DFT results

r²SCAN predicts that a neutral Sn vacancy in TiSnO4 (space group I41md) (Sn-rich) has an E_f of 9.51 eV.

r²SCAN predicts that a neutral Ge monovacancy (V_{Ge}) in Ge1 O16 Sn7 (space group Immm) (germanium chemical potential at its upper limit) has an E_f of 11.72 eV.

r²SCAN predicts that a neutral Ga monovacancy (V_{Ga}) in lacunar spinel GaNb₄Se₈ (gallium chemical potential at its upper limit) (remark: Another defect let the crystal relax to a form that is 10 meV per atom lower, so the crystal is unstable at 0 K) has an E_f of 1.86 eV.

r²SCAN gives a neutral O monovacancy (V_{O}) in O6 Ru2 Sr1 (space group P3̄1m) (oxygen chemical potential at its upper limit) an E_f of 3.25 eV.

r²SCAN gives a neutral C monovacancy (V_{C}) in cubic ZrC (carbon chemical potential at its upper limit) an E_f of 1.25 eV.

r²SCAN predicts that a neutral Mg monovacancy (V_{Mg}) in B2 Cr1 Mg2 Rh5 (space group P4/mbm) (magnesium chemical potential at its upper limit) has an E_f of 3.08 eV.

r2SCAN+U gives a neutral V vacancy in Mg2VO3 (space group Immm) (V-rich) an E_f of 1.26 eV.

r2SCAN+rVV10 gives a neutral O monovacancy (V_{O}) in As3 K6 Nb1 O1 (space group P2₁3) (oxygen chemical potential at its upper limit) an E_f of 5.66 eV.

r²SCAN gives a neutral O monovacancy (V_{O}) in monoclinic CuNb₂O₆ (4e site (0.44, 0.08, 0.84), under O-rich conditions) an E_f of 3.67 eV.

r²SCAN gives a neutral W vacancy in scheelite SrWO4 (space group I41/a) (W-rich) an E_f of 13.48 eV.

r²SCAN gives a neutral Mn monovacancy (V_{Mn}) in Cu3 Mn1 (space group Pm3̄m) (manganese chemical potential at its upper limit) an E_f of 1.43 eV.

r²SCAN predicts that a neutral Se monovacancy (V_{Se}) in Be2 Mg1 Se3 (space group Cc) (4a site (0.35, 0.4, 0.1), Se-rich conditions) has an E_f of 4.34 eV.

r²SCAN gives a neutral Mn monovacancy (V_{Mn}) in stannite Cu₂MnSnSe₄ (space group I4̄2m) (manganese chemical potential at its upper limit) an E_f of 1.91 eV.

r²SCAN predicts that a neutral S monovacancy (V_{S}) in Ag2 Ba1 S4 Sn1 (space group I222) (sulfur chemical potential at its upper limit) has an E_f of 1.67 eV.

r²SCAN predicts that a neutral Ga vacancy in alpha-Ga2O3 (space group R-3c) (Ga-rich) has an E_f of 9.68 eV.

r²SCAN gives a neutral Al vacancy in γ2-Mn5Al8 (space group R3m) (site 3a at 0 0 0.54, Al-rich) an E_f of 0.89 eV.

r²SCAN predicts that a neutral Rh monovacancy (V_{Rh}) in B1 Rh3 Zr1 (space group Pm3̄m) (rhodium chemical potential at its upper limit) has an E_f of 0.21 eV.

r²SCAN predicts that a neutral P vacancy in ScFe4P2 (space group P42/mnm) (P-rich) has an E_f of 3.27 eV.

r²SCAN gives a neutral Ag vacancy in Ag2Ti4O9 (space group C2/m) (site 4i at 0.02 0 0.38, Ag-rich) an E_f of 0.76 eV.

r²SCAN gives a neutral C monovacancy (V_{C}) in C3 Hf2 Ti2 (space group C2/m) (2a site (0, 0, 0), C-rich conditions) an E_f of 2.30 eV.

r²SCAN predicts that a neutral Al monovacancy (V_{Al}) in Al1 O4 Ru1 (space group P2₁/c) (aluminum chemical potential at its upper limit) has an E_f of 10.49 eV.

r²SCAN gives a neutral Ti monovacancy (V_{Ti}) in B19 TiAu (space group Pmma) (titanium chemical potential at its upper limit) an E_f of 2.06 eV.

r²SCAN predicts that a neutral Ir vacancy in ZrIr3B4 (space group P63/m) (Ir-rich) has an E_f of 2.42 eV.

r²SCAN gives a neutral Cu monovacancy (V_{Cu}) in Cu1 Fe1 In2 Rh4 (space group P4/mmm) (copper chemical potential at its upper limit) an E_f of 1.46 eV.

r²SCAN gives a neutral P monovacancy (V_{P}) in Mg1 P1 Pt5 (space group P4/mmm) (phosphorus chemical potential at its upper limit) an E_f of 3.72 eV.

r2SCAN+rVV10 gives a neutral Cl monovacancy (V_{Cl}) in beta-ZrNCl (chlorine chemical potential at its upper limit) an E_f of 4.04 eV.

r²SCAN predicts that a neutral O vacancy in monoclinic InVO4 (space group C2/m) (site 8j at 0.14 0.35 0.03, O-rich) has an E_f of 4.16 eV.

r²SCAN predicts that a neutral Mg monovacancy (V_{Mg}) in Al4 Mg1 Ni1 (space group Pmma) (magnesium chemical potential at its upper limit) has an E_f of 0.87 eV.

r²SCAN gives a neutral Cl vacancy in Sm3Si2O6Cl5 (space group C2/m) (site 8j at 0.11 0.21 0.42, Cl-rich) an E_f of 4.74 eV.

r²SCAN gives a neutral Y monovacancy (V_{Y}) in Ge1 O5 Y2 (space group C2/c) (at (0.04, 0.24, 0.46), Wyckoff 8f, μ_Y at the Y-rich limit) an E_f of 13.86 eV.

r²SCAN predicts that a neutral B monovacancy (V_{B}) in B2 Ta3 (space group P4/mbm) (boron chemical potential at its upper limit) has an E_f of 3.61 eV.

r²SCAN gives a neutral O vacancy in B-V2O5 (space group C2/c) (site 8f at 0.11 0.44 0.98, O-rich) an E_f of 2.18 eV.